Simulation summary

Formula; Symmetry; Functional; Smallest direct bandgap in single-shot GW (G₀W₀) with spin–orbit effects [eV]; Theoretical direct QP gap minus fundamental QP gap (G_0W_0, SOC included) [eV]
MgHgSn2P4; I-4; G0W0@r2SCAN (with r2SCAN's spin-orbit coupling added); 1.30; 0.00
Zn2TeSe; R3m; G0W0@r2SCAN (with r2SCAN's spin-orbit coupling added); 1.58; 0.00
MgCdZn2S4; I-42m; G0W0@r2SCAN (with r2SCAN's spin-orbit coupling added); 3.70; 0.00
Mg2CdSe3; Cc; G0W0@r2SCAN (with r2SCAN's spin-orbit coupling added); 3.43; 0.00
tetragonal strontium bismuth tantalate; -; G0W0@r2SCAN (with r2SCAN's spin-orbit coupling added); 3.67; 0.48
PbZrO4; I41/a; G0W0@r2SCAN (with r2SCAN's spin-orbit coupling added); 3.12; 0.00
Mg5SeS4; I4/mmm; G0W0@r2SCAN (with r2SCAN's spin-orbit coupling added); 4.56; 0.15
TlLaSe2; R-3m; G0W0@r2SCAN (with r2SCAN's spin-orbit coupling added); 2.75; 0.36